DFT results

(010)-oriented C54-TiSi₂ surface, slab thickness = 10.3 Å by DFT (PBE) -> density of states within about 0.2 eV of the Fermi level 0.542 states/eV per atom
InGaS₂ in R3m, nanosheet, 3 layers thick by r2SCAN+D3(BJ) -> mean distance to the nearest neighbour 2.429 Å, height between the outermost atoms 20.91 Å, mean spacing of the layers 8.006 Å
MgZnO₂ in R3m, neutral point defect Zn(Mg), 28-atom supercell under +3% (0001) biaxial strain ({111} of the parent cubic lattice), pure-element chemical potentials by DFT (PBE) -> formation energy 2.4 eV
RuFe in Pm-3m, (110) surface, 4.2 Å film by DFT (PBE) -> mean distance to the nearest neighbour 2.525 Å, distance between the film's outermost nuclei 2.449 Å, shortest distance between two atoms 2.525 Å
(110)-oriented TiNiSi surface in F4̄3m, slab thickness = 5.9 Å by DFT (PBEsol) -> work function 4.2 eV
TaHfC₂ in P6̄m2, neutral point defect V(Hf), 32-atom host supercell by LAK -> density of states within about 0.4 eV of the Fermi level 0.236 states/eV per atom
corundum-type In2O3 in R-3c, (0001) surface, 9.8 Å film by DFT (PBE) -> electron affinity 5.1 eV; vs experiment: In2O3 (Ia-3): electron affinity 4.45 eV
Nb₃SnS₈, nanosheet by DFT (PBEsol) -> mean distance to the nearest neighbour 2.474 Å, height between the outermost atoms 2.907 Å, lattice constant a 7.046 Å, mean distance from Sn to its 6 nearest neighbours 2.581 Å, mean distance from Nb to its 6 nearest neighbours 2.471 Å
CaLaAlO₄ in I4mm, point defect Zn(Al), sublattice concentration 1/5 by DFT-LDA -> theoretical widest gap near the Fermi level 2.778 eV, theoretical gap between filled and empty levels 0.000 eV
(101̄0)-oriented Ga₆AsP₂Sb₃ surface in P31m, slab thickness = 18.7 Å by DFT (PBE) -> surface energy 0.3 J/m²
Pt2GeSi in Pm, Sb substituting for Ge (site 4 of 4), 1 in 8 by PET-MAD-S 1.6 (machine-learned potential) -> substitution energy 0.7 eV
MoW₃Se₂Te₆, nanosheet by HSE06 hybrid DFT (remark: doubtful: it includes the strain energy of another functional's geometry) -> energy of mixing from W2SeTe3 and Mo2SeTe3 as such sheets 0.995 meV/atom
BaS in I4/mmm, point defect Sb(S), doped with 12.5% antimony and biaxially strained by +1% in the (001) plane by HSE06 hybrid DFT -> theoretical widest gap near the Fermi level 1.466 eV, theoretical gap between filled and empty levels 0.000 eV; vs experiment: undoped BaS (NaCl structure, Fm-3m): band gap 3.81 eV (2 K, indirect, X-Gamma)
Ga₂AlN₃ in I4̄m2, neutral point defect V(Ga), vs. pure elements, 30 atoms/cell by SevenNet-0+D3(BJ) (machine-learned potential) -> formation energy 8.0 eV
(101̄0)-oriented hexagonal ZnS surface, slab thickness = 13.1 Å by HSE06@PBE -> theoretical smallest direct gap 3.421 eV; vs experiment: bulk ZnS (2H, P63mc): band gap 3.91 eV (2 K, gap at Gamma)
GaBAs2 in R3m, (11-20) surface, 3.7 Å film by PBE+D3(BJ) (remark: doubtful: it includes the strain energy of another functional's geometry) -> surface energy 0.6 J/m²